Simulation summary

formula, system, method, remark, result
"initially bare Si(100), with buckled dimers (p(2×2)), then modified (added F: 1.7 per nm²)", "recoil ejection of SiF from the surface, kick along the outward normal to the group SiF as a whole, which has 3 Si-Si bonds to the surface and whose Si lies 1.51 Å below the highest atom, 1.18 nm² cell at 0 K", HSE06 on r2SCAN geometries, the same calculation in r2SCAN missed its lab check on differences between elements' cohesive energies, unrelaxed removal energy of neutral SiF (all atoms fixed) 6.19 eV
β-Si3N4(0001) with 6.0 Cl and 6.0 NH per nm², "recoil ejection of Cl from the surface, kick along the outward normal to the Cl atom, which has 1 Cl-Si bond to the surface and is outermost, 1.50 nm² cell at 0 K", r2SCAN+rVV10 on r2SCAN geometries, not checked against measurements, energy required to fully detach neutral Cl without re-optimisation of any atomic positions 4.99 eV
α-cristobalite SiO2(101) with 2.4 OSiMe3 and 2.4 OH per nm², "recoil ejection of CH3 from the surface, kick along the outward normal to the group CH3 as a whole, which has 1 C-Si bond to the surface and whose C lies 1.00 Å below the highest atom, 1.63 nm² cell at 0 K", RPBE on r2SCAN geometries, not checked against measurements, unrelaxed removal energy of neutral CH3 (all atoms fixed) 3.97 eV
dimerized Si0.5Ge0.5(100) (2×1) precovered with one H per dimer atom and loaded with an additional 0.8 HCl per nm², "recoil ejection of Cl from the surface, kick along the outward normal to the Cl atom, which has 1 Cl-Si bond to the surface and is outermost, 1.22 nm² cell at 0 K", PBEsol on r2SCAN geometries, not checked against measurements, energy required to fully detach neutral Cl without re-optimisation of any atomic positions 4.42 eV